When a Si atom (bonded to 1 O at 1.64 Å and 2 Si at 2.34 to 2.35 Å; 0.0 Å from the defect's centre; 0.8 Å into the Si from the interface) at a Si dangling bond (backed by two Si and one O) (charge 0; spin moment 1 μB; 0.8 Å into the Si from the interface) in a stack of SiO2 on Si(001) under 1.5% biaxial tension is calculated with hybrid DFT (HSE06) (remark: one small model of the interface), the Si IAO charge (ground state) is 0.54 e.